{"formula": "MoW3Si4Ge4", "sg": "Immm", "xc": "optPBE-vdW", "remark": "doubtful: it includes the strain energy of another functional's geometry", "excess enthalpy over a mechanical mixture of Cmmm MoSiGe and Cmmm WSiGe [meV/atom]": 0.132}